- CuPt-ordered In0.5Al0.5P (R3m): r2SCAN+rVV10 average volume per atom 22.9 Å3/atom
- orthorhombic ThTe3 (Cmcm): r2SCAN+rVV10 solar absorption efficiency of a flat surface 51 %, −Re(ε)/Im(ε) at a wavelength of 633 nm 0.00, power reflection coefficient at 633 nm 36 %
- rhombohedral Li5Zn4Ta7O24 (R3): r2SCAN average volume per atom 10.7 Å3/atom
- orthorhombic Na2HPO4 (Pmn21): PBEsol average volume per atom 13.1 Å3/atom
- monoclinic AsTeI (P21/m): r2SCAN+D4 electron band mass 0.32 m₀
- orthorhombic BaRhIn2 (Cmcm): r2SCAN solar absorption efficiency of a flat surface 43 %, −Re(ε)/Im(ε) at a wavelength of 633 nm 0.22, power reflection coefficient at 633 nm 53 %, visible light transmission (VLT) at 10 nm film thickness 36 %, reflectance contrast between polarisations at 633 nm 13 points, average interband ε_2 from 800 to 2500 nm 30.8
- Y2SiBr (R-3m): r2SCAN calculated energy gap 0.00 eV
- rhombohedral WS2: r2SCAN+rVV10 net magnetic moment μ 0.00 μB/atom